Calculated properties

When gaseous TaCl3I (name: trichloroiodotantalum) is calculated with ωB97X-D3(BJ), the Ta(center)–Cl(ligand) distance is 2.272 Å, the tantalum–iodine distance is 2.598 Å, the smallest Cl–Ta–Cl bond angle is 105 deg, the maximum Cl–Ta–Cl valence angle is 122 deg, the minimum Cl-Ta-I angle is 105 deg and the maximum bond angle θ(Cl-Ta-I) is 116 deg.